Simulation summary

When the reaction [C5H5N]H* + HfCl4 → [C5H5N]HfCl3* + HCl at a full inhibitor layer of pyridine (bound by pyridine + H* → C5H6N*; 1.4 per nm²) on amorphous TiO₂ film surface with an areal OH density of 4.1/nm² (1.46 nm² cell, gas at 10 Pa) is calculated with transition-state theory on rev-vdW-DF2//r2SCAN+rVV10 (remark: not checked against measurements; a lower path may exist; an unconfirmed saddle; one patch of a glass that a learned potential made; the reference layer relaxed to a lower form; with estimated vibrations), the log10 of the rate constant of the reaction from the adsorbed state in s⁻¹ (250 °C) is -1.2.

We ran RPBE on r2SCAN geometries on one impact of a neutral 25 eV Ar atom on Si(100)-(2×1), with one H on each dimer atom (incident along the normal, on a line that passes 1.92 Å from Si 1.2 Å below the top and 0.14 Å from Si 2.5 Å below the top, slab at 0 K, at the moment of the greatest force on the projectile) (remark: not checked against measurements; one trajectory, not a mean) and found that its potential energy (relative to the slab at rest and the projectile far away) is 14.29 eV.

We ran r2SCAN + spin-orbit coupling + Boltzmann transport with a constant mean free path on Sr3Sn5 (Cmcm) (r2SCAN structure, axes b < a < c) (remark: the same calculation in r2SCAN missed its lab check) and found that its apparent carrier density from the size of the mean Hall coefficient at 295 K is 2.54 ×10²² cm⁻³ and its Hall mobility at 295 K per nm of mean free path is 0.724 cm²/(V s).

When an O atom (bonded to 4 In; 2.77 Å from the defect) at an O vacancy holding two H (charge +2; as one H on metal and a hydroxyl; the missing O was bonded to 1 In and 2 Ga; nearest metals Ga at 1.6 Å, In at 2.1 Å, Ga at 2.7 Å, Ga at 3.0 Å and In at 3.2 Å) in amorphous In-Ga mixed oxide with a molar In-to-Ga ratio of 1:1 is calculated with r²SCAN (remark: such values missed their lab check; a learned potential made the glass; the sign means little, as η is near 1), the quadrupole coupling C_Q of ¹⁷O is 2.05 MHz and the field-gradient asymmetry η is 0.90.

We ran PBE0-D3(BJ)//ωB97X-D3(BJ) on the gas-phase dissociative electron attachment e⁻ + MoO2EtCl → Mo(O)EtCl⁻ (rearranged) + O (remark: not checked against measurements) and found that its thermochemical threshold energy at 0 K is 3.91 eV.

We ran r2SCAN+rVV10 on a free-standing (001) slab of polar orthorhombic (Pca21) ZrO₂ with 6 cation layers (polar axis c, with 3 H2O taken up on each face per 27 Å² cell, faces named by its polarization as cut) (remark: not checked against measurements; the film left that phase as it relaxed, and what it became depends on the search) and found that its spacing between cation layers 1 and 2 (counted from the polarization's positive face) is 2.776 Å, its spacing between cation layers 2 and 3 (counted from the polarization's positive face) is 2.362 Å, its spacing between cation layers 3 and 4 (counted from the polarization's positive face) is 2.806 Å, its spacing between cation layers 4 and 5 (counted from the polarization's positive face) is 2.364 Å and its spacing between cation layers 5 and 6 (counted from the polarization's positive face) is 2.774 Å.

When gaseous TiEt(OMe)3 is calculated with PBE0-D3(BJ), the dipole moment is 1.66 D, the HOMO energy is -6.68 eV, the calculated HOMO-LUMO gap is 6.20 eV, the zero-point energy is 495.6 kJ/mol, the standard entropy at 298 K is 531 J/(mol K) and the harmonic wavenumber of the strongest infrared band is 1206 cm-1.

When an antimony atom occupying an aluminum lattice site (Sb_Al) in α-Al₂O₃ (R3̄c, #167) (charge -3, spin 1/2, about C1 symmetry, nucleus: O with 3 Al at 1.78 to 1.86 Å and 1 Sb at 2.34 Å, 2.34 Å from the atom with the most spin) is calculated with HSE06 (remark: this charge is never the stable one), the isotropic ¹⁷O hyperfine coupling a is -117 MHz, the axial ¹⁷O hyperfine coupling b (A∥ = a + 2b) is -15.6 MHz, the quadrupole coupling eQVzz/h of ¹⁷O is 3.66 MHz, the field-gradient asymmetry η is 0.75, the net spin on the atom (in its Voronoi cell) is 0.107 electrons and the net s spin on the atom (in its PAW sphere) is 0.013 electrons.